TiSnO3 in P6322, (0001) surface | r2SCAN | valence band maximum below the vacuum level 5.1 eV
Ba₃Sb₂ in Fddd, (010) surface | r2SCAN | valence band maximum below the vacuum level 3.3 eV